First-principles data

We ran r²SCAN+rVV10 with HSE06 band edges on Pnma SrCaSi(001) on Pnnm FeP2(010) and found that its valence band offset (SrCaSi relative to FeP2) is 0.68 eV and its conduction band offset (SrCaSi relative to FeP2) is -0.09 eV.